At the r2SCAN meta-GGA level, YZrAg (Cmcm) shows a L* (CIELAB colour) of 80, a CIELAB a* of 1, a yellowness (b*) of 2 and a CIE 1976 a,b chroma of 2.
According to r2SCAN meta-GGA, BaAgSi (Immm) has a density of states at the Fermi level of 0.56 per eV per atom.
At the r2SCAN meta-GGA level, PdIn (P213) shows a mean Bader charge on palladium atoms of -0.58 e and a mean Bader charge on indium atoms of 0.58 e.
According to r2SCAN + spin-orbit coupling, K2Mg3Cl8 (C2/m) has a spin splitting of the valence band of 0.00 meV, a linear spin-splitting coefficient for holes of 0.00 eV Å, a conduction-band spin splitting of 0.00 meV and a spin-splitting coefficient α for conduction electrons of 0.00 eV Å.
According to r2SCAN meta-GGA, Y2Zr2N3 (C2/m) has a reflectance at 450 nm of 37 %, a reflectance at 550 nm of 40 %, a reflectance at 633 nm of 40 % and a reflectance at 650 nm of 42 %.
At the r2SCAN+rVV10 level, CeHIBr (P-3m1) shows an electron effective mass in the ab plane of 38 m_0.
According to r2SCAN meta-GGA, ZrTiPdAg (P4mm) has an occupation n_4d per Zr atom of 3.1, an occupied Zr 4d band centre relative to EF of -1.76 eV, an occupation n_3d per Ti atom of 2.8, an occupied Ti 3d band centre relative to EF of -1.13 eV, an occupation n_4d per Pd atom of 9.3 and an occupied Pd 4d band centre relative to EF of -3.24 eV.
According to r2SCAN meta-GGA, BaInSn3 (Cmcm) has an imaginary part of the interband dielectric function at 3 eV of 15 and an imaginary part of the interband dielectric function at 5 eV of 5.2.
At the r2SCAN + spin-orbit coupling level, Sr3Ge2As4 (C2/c) shows a spin splitting of the valence band of 0.00 meV, a linear spin-splitting coefficient for holes of 0.00 eV Å, a conduction-band spin splitting of 0.00 meV and a spin-splitting coefficient α for conduction electrons of 0.00 eV Å.
At the r2SCAN meta-GGA level, BaSr3 (Pmmm) shows an average Bader volume per Ba atom of 53.9 Å^3 and an average Bader volume per Sr atom of 60.8 Å^3.
According to r2SCAN+U, Na3Co2MnO6 (C2/m) has a CBM effective mass of 4.10 m_0.
According to r2SCAN meta-GGA, La2Co2Cu (Immm) (remark: metallic, and in good metals electrons carry most of the heat) has a bulk/shear modulus ratio of 3.45, a longitudinal sound velocity vL of 3.61 km/s, a sound velocity vT (shear mode) of 1.65 km/s, a Debye sound velocity vD of 1.86 km/s, a Debye temperature of 205 K and a minimum lattice thermal conductivity κ_min of 0.52 W/(m K).